Computed values

At the r²SCAN level, Ge₂SbTe₂Se (No. 6) shows an average DOS within approximately ±0.4 eV of the Fermi level of 0.221 states/eV per atom. At the HSE level, Mo substituting for Al (next to 6 Al and 8 Ru) in Ru2Al3 (I4/mmm) (1 in 15) shows an average DOS within approximately ±0.4 eV of the Fermi level of 0.164 states/eV per atom. At the LAK level, neutral interstitial hydrogen in AuCoO₂ (No. 194) (32-site supercell) shows a calculated gap between the highest occupied and lowest unoccupied levels of 0.000 eV. According to r²SCAN, Ti₂Cu₂Al₁₁Ga (No. 12) (intermediate defect pair) has a minimum Ga–Ga separation of 3.883 Å. At the LDA level, RuCo2NiAl4 (P4/mmm) shows a net magnetization of 0.00 μB/atom. At the vdW-DF-cx level, RuPd₃Si₃Ge (No. 6) shows an average DOS within approximately ±0.4 eV of the Fermi level of 0.286 states/eV per atom and an excess enthalpy over a mechanical mixture of Pm RuPd₃Ge₄ and Pm RuPd₃Si₄ of 14.78 meV/atom. At the HSE level, substitutional bromine on the sulfur site (site 2 of 4) in Mg₃Zn₃S₄Te₂ (No. 156) (on 1 of 12 sublattice sites) shows a calculated gap between the highest occupied and lowest unoccupied levels of 0.000 eV. According to r²SCAN, the (110) face of Hf₂Pd₃Ag (No. 99) (4.8 Å slab) has a calculated energy band gap of 0.00 eV. At the MN15-L level, Nb₄GaC₃ (No. 194) shows an average DOS within approximately ±0.4 eV of the Fermi level of 0.281 states/eV per atom. According to HSE, a neutral selenium vacancy defect in Zn₄S₂SeTe (No. 115) (32-site supercell) has an average outward displacement of the defect's nearest neighbors of -0.127 Å and a displacement d_max of the most displaced host atom of 0.726 Å. At the mBJ level, substitutional bismuth on the tin site in BeSnPAs (No. 24) (on 1 of 10 sublattice sites) shows a calculated widest band gap in the vicinity of the Fermi level of 0.401 eV and a calculated gap between the highest occupied and lowest unoccupied levels of 0.259 eV. According to HLE16, HBiSe₂O₆ (No. 36) (remark: doubtful) has an electron effective mass m* of 1.18 m_0. According to LDA, Pt₆ZnSb (No. 123) has an average DOS within approximately ±0.4 eV of the Fermi level of 0.502 states/eV per atom. According to HSE12s+SOC, a (11-20) film of CaLa2P (about 8 Å thick (on the ordered crystal's own axes), with Mg for the outermost Ca) has a calculated energy band gap of 0.00 eV. According to HSE, the (001) face of BaCuSi (No. 198) (13.1 Å slab) has a vacuum work function of 2.90 eV. According to r²SCAN, substitutional lithium on the gallium site (site 1 of 2) in BaSrGa₂Al₂ (No. 99) (on 1 of 8 sublattice sites) has a unit cell dimension a of 4.419 Å, a lattice constant c of 8.349 Å, an average distance from the dopant site to its 4 nearest neighbors of 2.712 Å and an atomic volume change ΔΩ/Ω0 of 2.569 %.